gaseous MoO2H (name: hydridodioxomolybdenum) was studied in binary-encounter-Bethe (BEB) theory on G0W0 levels//ωB97X-D3(BJ) (remark: not checked against measurements), where its electron-impact ionization rate constant (Maxwellian EEDF, T<sub>e</sub> = 2 eV) equals 1.7e-16 m³/s, its electron-impact ionization rate constant (Maxwellian EEDF, T<sub>e</sub> = 3 eV) equals 1.5e-15 m³/s, its electron-impact ionization rate constant (Maxwellian EEDF, T<sub>e</sub> = 5 eV) equals 1e-14 m³/s and its electron-impact ionization rate constant (Maxwellian EEDF, T<sub>e</sub> = 10 eV) equals 5.5e-14 m³/s.

Within rev-vdW-DF2, CH<sub>3</sub>CH(CH<sub>3</sub>)OH(ads) → CH<sub>3</sub>C(CH<sub>3</sub>)OH(ads) + H(ads) on Ru(0001) with 0.6 nm⁻² of preadsorbed para-cymene (1.59 nm² cell, cymene: p-cymene) (remark: this method missed its lab check on clean surfaces' barriers; the clean surface's cell may differ in width) is found to have a transition-state destabilization relative to the clean surface, both energies referenced to the gas (positive = less stable) of 0.10 eV.

An O atom (neighbours Ga at 1.82 Å (which has 4 O), Ga at 1.94 Å (5 O), In at 2.16 Å (6 O)) in amorphous indium-gallium oxide (2:1 In:Ga) (pristine, quenched model 5, 1 eV broadening, energies calibrated against the measured ZnO peak) was studied in r2SCAN with half a core hole (remark: such values missed their lab check; a learned potential made the glass), where its O K-edge onset energy (σ = 0.25 Mb) equals 532.31 eV, its center of gravity of the O K-edge absorption from 528 to 548 eV equals 539.15 eV, its O K-edge XANES peak energy (peak 1 of 3) equals 534.7 eV, its O K-edge XAS peak position (peak 2 of 3) equals 538.9 eV and its energy of the 3rd of 3 peaks in the O K-edge XAS spectrum equals 545.8 eV.

H-terminated 4H-SiC(0001) (one H per top Si) with 9.2 H per nm² replaced by Cl (simulation cell with a 0.98 nm² cross-section parallel to the surface) was studied in r2SCAN+rVV10 (remark: a rebuilt layer, which a real surface needn't reach; on the hexagonally stacked one of this polytype's two terraces; this method missed its lab check on level shifts), where its valence band maximum of the slab's upper half relative to vacuum equals -6.90 eV and its lowest unoccupied state in the upper half of the slab, referenced to the vacuum level equals -4.32 eV.